compound	system	functional	remark	net GPC (Mo, 200 °C) [atoms/nm²]
thermal ALD of Mo on Mo(321) using MoO2Br2 and Si2H6	doses: 10 Pa for 2 s then 100 Pa for 10 s, with 5 s purges	a mean-field microkinetic model on optB88-vdW//rev-vdW-DF2 (worse than guessing on published processes)	this model missed its lab check; every site acts as a step edge in the model; some by-products' volatility is assumed; saturation is unsure, as dense layers rebuild the surface; no growth of Mo, with solid SiO2 favoured; that may be false, as this functional puts deposition too far uphill; not yet steady	0.00